DFT results

At the PBEsol level, Si on Zn's site in ZnTe (F-43m) (neutral, Si relaxed off the site, like an interstitial beside a vacancy) shows an on-site IFC of Si (softest axis) of 3.6 eV/Å², an intermediate principal on-site spring constant k$_{mid}$ of silicon of 6.0 eV/Å² and a maximum principal value of the onsite force-constant tensor Φ$_{ii}$ of the silicon atom of 6.0 eV/Å².